| Formula | Symmetry | Method | Real part of the dielectric function at 633 nm | Imaginary permittivity ε″ at 633 nm |
|---|---|---|---|---|
| Ga3 Rh4 Y2 | Cmce | r²SCAN | -2.1 | 23 |
| Ba1 Ir1 Zn3 | P4/nmm | r²SCAN | 6.5 | 3.9 |
| Sc2 Si1 | P-62m | r²SCAN | 7.6 | 19 |
| Ba4BiAs2 | I-42d | r2SCAN+rVV10 | 12 | 2.4 |
| As2 Ni1 Zr2 | P63/mmc | r²SCAN | 0.50 | 23 |
| Ba4Sb2N | I4/mmm | r2SCAN+rVV10 | 9.4 | 2.4 |
| La4 Ni2 Pd5 | P2/m | r²SCAN | 3.3 | 17 |
| Sc1 Te1 | P-6m2 | r2SCAN+rVV10 | 9.6 | 7.2 |
| Al1 Ca1 Ga1 | Pnma | r²SCAN | 10 | 26 |
| As1 Ge1 Ni6 | P4/mmm | r²SCAN | -15 | 27 |
| Ag4 Ba3 Sr3 | Amm2 | r²SCAN | -7.3 | 8.5 |
| Pd1 Pt1 Sr6 | Amm2 | r2SCAN+rVV10 | -7.3 | 8.4 |
| Co1 Hf1 Sn1 Tc1 | F-43m | r²SCAN | 10 | 25 |
| Au1 Ir1 Zn2 | P4/mmm | r²SCAN | -11 | 21 |
| Ba1 Pd1 Si2 | Pmmn | r²SCAN | 5.7 | 12 |
| Cu4 Hf1 Zn5 | P4/mmm | r²SCAN | -13 | 6.1 |